Computed values

Compound & Case & Method & Remark & Defect relaxation volume in charge state -2 at E$_F$ = E$_{VBM}$ [Å^3] & Relaxation volume for q = -2, E$_F$ at the CBM [Å^3] \\
\hline
monoclinic zirconia & Ag$_{\mathrm{Zr}}$ center, most stable geometry for each charge state & DD-r²SCAN & not checked against measurements & 6.4 & 5.8 \\